First-principles data

Task: estimate the LDA result for NiAs-type chromium(II) telluride (spins alternating (10-10) planes) (remark: doubtful: it includes the strain energy of another functional's geometry).
Answer: ΔE vs. ferromagnetic start 32.31 meV per Cr atom

Q: What does r2SCAN give for Cr2ZnO2Se2 in #8 (no spin) (remark: doubtful: it includes the strain energy of another functional's geometry)?
A: The ΔE vs. ferromagnetic start is 1314 meV per Cr atom.

Task: estimate the r2SCAN result for NbCrS4 in #65 (spins alternating (010) planes) (remark: doubtful: it includes the strain energy of another functional's geometry).
Answer: ΔE vs. ferromagnetic start -19.63 meV per Cr atom

Task: estimate the PBEsol result for CrTaC2 in R-3m (no spin).
Answer: ΔE vs. ferromagnetic start 86.81 meV per Cr atom

Q: What does RPBE give for inverse trirutile Cr2WO6 in P42/mnm (no spin) (remark: doubtful: it includes the strain energy of another functional's geometry)?
A: The ΔE vs. ferromagnetic start is 1041 meV per Cr atom.

Task: estimate the PBE+U result for scandium chromite in #161 (spins alternating (0001) planes) (remark: doubtful: it includes the strain energy of another functional's geometry).
Answer: ΔE vs. ferromagnetic start 29.32 meV per Cr atom

Task: estimate the PBEsol+U result for ordered Ba0.5Ca0.5CrO3 in #123 (no spin) (remark: doubtful: it includes the strain energy of another functional's geometry).
Answer: ΔE vs. ferromagnetic start 989.6 meV per Cr atom

Task: estimate the PBEsol result for hexagonal cesium trichlorochromate(II) in #194 (no spin) (remark: doubtful: it includes the strain energy of another functional's geometry).
Answer: ΔE vs. ferromagnetic start 1132 meV per Cr atom

Task: estimate the vdW-DF-C09 result for chromium(III) tantalate in #31 (no spin) (remark: doubtful: it includes the strain energy of another functional's geometry).
Answer: ΔE vs. ferromagnetic start 734.1 meV per Cr atom

Task: estimate the SCAN result for CrZr2B2 in #127 (no spin) (remark: doubtful: it includes the strain energy of another functional's geometry).
Answer: ΔE vs. ferromagnetic start 272.1 meV per Cr atom

Q: What does LDA (VWN) give for CrLaGe3 in #194 (no spin) (remark: doubtful: it includes the strain energy of another functional's geometry)?
A: The ΔE vs. ferromagnetic start is 29.95 meV per Cr atom.

Q: What does r2SCAN give for Cr2Ta3HfC6 in #5 (no spin) (remark: doubtful: it includes the strain energy of another functional's geometry)?
A: The ΔE vs. ferromagnetic start is 865.6 meV per Cr atom.

Q: What does r2SCAN give for chromium orthoniobate in #65 (spins alternating (110) planes) (remark: doubtful: it includes the strain energy of another functional's geometry)?
A: The ΔE vs. ferromagnetic start is -14.29 meV per Cr atom.

Task: estimate the WC result for KCrS2 in R-3m (spins alternating (0001) planes) (remark: doubtful: it includes the strain energy of another functional's geometry).
Answer: ΔE vs. ferromagnetic start -0.13 meV per Cr atom

Task: estimate the optB88-vdW result for Cr3Te4 in C2/m (no spin) (remark: doubtful: it includes the strain energy of another functional's geometry).
Answer: ΔE vs. ferromagnetic start 602.8 meV per Cr atom

Task: estimate the r2SCAN result for Cr2NbHf2C5 in #160 (no spin) (remark: doubtful: it includes the strain energy of another functional's geometry).
Answer: ΔE vs. ferromagnetic start 525.4 meV per Cr atom

Q: What does revTPSS give for CuAl2-type chromium diantimonide in #140 (spins alternating (110) planes) (remark: doubtful: it includes the strain energy of another functional's geometry)?
A: The ΔE vs. ferromagnetic start is -2.39 meV per Cr atom.

Task: estimate the PBEsol result for Cr2Zr4C3N3 in #99 (no spin) (remark: doubtful: it includes the strain energy of another functional's geometry).
Answer: ΔE vs. ferromagnetic start 314.7 meV per Cr atom

Q: What does PBEsol give for colquiriite-type CrCaLiF6 (no spin)?
A: The ΔE vs. ferromagnetic start is 2162 meV per Cr atom.

Q: What does MS2 give for calcite-type chromium orthoborate (no spin) (remark: doubtful: it includes the strain energy of another functional's geometry)?
A: The ΔE vs. ferromagnetic start is 2280 meV per Cr atom.

Task: estimate the PBEsol+U result for spinel calcium chromite (no spin) (remark: doubtful: it includes the strain energy of another functional's geometry).
Answer: ΔE vs. ferromagnetic start 3011 meV per Cr atom